Simulation summary

Task: estimate the AM05 result for rock-salt MgS (space group Fm-3m).
Answer: computed band gap 2.78 eV

Q: What does PET-OMat-S (machine-learned potential) give for Sr2AlFeO6 (space group P4/mmm, #123)?
A: The elastic constant C44 is 84.77 GPa, the Poisson's ratio (Hill) is 0.234, the longitudinal sound speed in the polycrystalline material is 6.760 km/s, the polycrystalline transverse sound velocity is 3.985 km/s and the elastic Debye temperature θ_D is 581.7 K.